First-principles data

Compound  Space group  Theory  Result  experiment
tetragonal AlNiSi  P42/mmc, no. 131  r²SCAN  D_calc 4.58 g/cm3; ΔE vs. competing phases 28 meV per atom; cohesive energy (E_coh) 4.80 eV per atom; DOS at EF 0.25 per eV per atom  -
4H-Si  P63/mmc, no. 194  r²SCAN  D_calc 2.31 g/cm3; ΔE vs. competing phases 4 meV per atom; cohesive energy (E_coh) 4.66 eV per atom  Si (diamond structure, Fd-3m): cohesive energy 4.63 eV per atom; Si (α): density 2.33 g/cm³ (298 K)
InRh3S6  I41/amd  r²SCAN+rVV10  D_calc 5.29 g/cm3; ΔE vs. competing phases 44 meV per atom; cohesive energy (E_coh) 4.49 eV per atom  -
monoclinic F20Pb7Sb2  C2/m, no. 12  r²SCAN+rVV10  D_calc 7.37 g/cm3; ΔE vs. competing phases 27 meV per atom; cohesive energy (E_coh) 4.11 eV per atom  -
tetragonal AlLiMg2S4  I-4, no. 82  r²SCAN  D_calc 2.07 g/cm3; ΔE vs. competing phases 24 meV per atom; cohesive energy (E_coh) 4.10 eV per atom  -
monoclinic CdCu2P8  C2/c, no. 15  r²SCAN+rVV10  D_calc 4.00 g/cm3; ΔE vs. competing phases 131 meV per atom; cohesive energy (E_coh) 3.48 eV per atom; DOS at EF 0.24 per eV per atom  -
cubic antiperovskite NTi3Tl  -  LDA  D_calc 8.60 g/cm3; ΔE vs. competing phases 18 meV per atom; DOS at EF 0.68 per eV per atom  -
orthorhombic AsCuTe  Pnma, no. 62  r²SCAN  D_calc 5.96 g/cm3; ΔE vs. competing phases -5 meV per atom; cohesive energy (E_coh) 3.08 eV per atom; DOS at EF 0.18 per eV per atom  -
hexagonal SSeW  P-6, no. 174  r²SCAN+rVV10  D_calc 8.10 g/cm3; ΔE vs. competing phases 27 meV per atom; cohesive energy (E_coh) 5.46 eV per atom  -
LiCu2Zn2Al7  P4/mmm  r²SCAN  D_calc 4.26 g/cm3; ΔE vs. competing phases 79 meV per atom; cohesive energy (E_coh) 3.20 eV per atom; DOS at EF 0.32 per eV per atom  -
hexagonal Hg7Na  P-6m2, no. 187  r²SCAN  D_calc 11.50 g/cm3; ΔE vs. competing phases 8 meV per atom; cohesive energy (E_coh) 0.65 eV per atom; DOS at EF 0.25 per eV per atom  -
rhombohedral Br4Ga2Mg2SeTe  R3m, no. 160  r²SCAN+rVV10  D_calc 4.39 g/cm3; ΔE vs. competing phases 16 meV per atom; cohesive energy (E_coh) 3.31 eV per atom  -